| formula | case | theory | remark | result |
|---|---|---|---|---|
| Si3≡Si• dangling bond near the HfSiO₄/Si(001) interface | 0.5 Å into the Si from interface 2, the lower (001) face of Si against HfSiO4, total charge +1, reaction: Si-H + H in a bond of the channel → bare Si + H2 | HSE06 + transition-state theory with a kT/h prefactor | one path at one site in one model; the H2 is bound to the site; this method missed its lab check | log10 of the forward rate constant (s⁻¹) from the ZPE-corrected barrier at 125 °C 4.5; log10 of the forward rate constant (s⁻¹) from the ZPE-corrected barrier at 400 °C 8.1; decadic logarithm of the ZPVE-corrected rate constant of the reverse reaction in s⁻¹ at 125 °C 6.5; decadic logarithm of the ZPVE-corrected rate constant of the reverse reaction in s⁻¹ at 400 °C 9.3 |
| a C dangling bond (backed by three Si, a C adatom over a second-layer C) near the interface of nitrided SiO2 on the polar faces of 4H-SiC | 0.5 Å into the amorphous SiO2 from interface 1, the Si face, (0001), of 4H-SiC against nitrided SiO2, total charge 0, reaction: C• + H2 → C-H + H | HSE06 + transition-state theory with a kT/h prefactor | one path at one site in one model; this method missed its lab check | log10 of the forward rate constant (s⁻¹) from the ZPE-corrected barrier at 125 °C 9.7; log10 of the forward rate constant (s⁻¹) from the ZPE-corrected barrier at 400 °C 11.2; decadic logarithm of the ZPVE-corrected rate constant of the reverse reaction in s⁻¹ at 125 °C 8.3; decadic logarithm of the ZPVE-corrected rate constant of the reverse reaction in s⁻¹ at 400 °C 10.4 |
| normal O site near the interface of an amorphous SiO₂ film on amorphous InGaZnO₄ (model 2) | 0.5 Å into the amorphous InGaZnO4 from interface 1, total charge +1, reaction: O-H → H on another O, sought towards the channel's middle | HSE06 + transition-state theory with a kT/h prefactor | one path at one site in one model; an end point may not be fully relaxed; may include a change elsewhere in the stack; the path dips below its start; not checked against measurements | log10 of the forward rate constant (s⁻¹) from the ZPE-corrected barrier at 125 °C 8.0; log10 of the forward rate constant (s⁻¹) from the ZPE-corrected barrier at 400 °C 10.2 |
| Si dangling bond (three O back bonds) near the SiO₂/Si(001) interface (model 3) | 3.6 Å into the amorphous SiO2 from interface 2, total charge 0, reaction: Si-H + HF → Si-F + H2 | r2SCAN + transition-state theory with a kT/h prefactor | one path at one site in one model; more than one step, with one saddle converged; not checked against measurements | log10 of the forward rate constant (s⁻¹) from the ZPE-corrected barrier at 125 °C -5.8; log10 of the forward rate constant (s⁻¹) from the ZPE-corrected barrier at 400 °C 2.1; decadic logarithm of the ZPVE-corrected rate constant of the reverse reaction in s⁻¹ at 125 °C -20.2; decadic logarithm of the ZPVE-corrected rate constant of the reverse reaction in s⁻¹ at 400 °C -6.4 |